crystal, space group, case, functional, volume per atom [A^3/atom]
AlB₂N₂P, Imm2, -, DFT-PBEsol, 9.0
In₇GaSe₄S₄, P3m1, at 2 GPa, rev-vdW-DF2, 26.1
ZrTiSi, P4/nmm, -, MACE-MPA-0 (machine-learned potential), 17.8
Pd₂CuIn, P4/mmm, -, DFT-r2SCAN, 15.2
Ag₄Zn₂SnSiO₈, P1, -, DFT-PBEsol, 13.6
Zr₃AlN, Cmcm, +2% uniaxial strain along [010], r2SCAN+rVV10, 17.6
Zr8Rh2FeNi, P4212, -2.25% biaxial strain in the (001) plane, DFT-r2SCAN, 18.8
Sr₂NiAuAl₄, Amm2, -3% biaxial strain in the (001) plane, DFT-r2SCAN, 21.2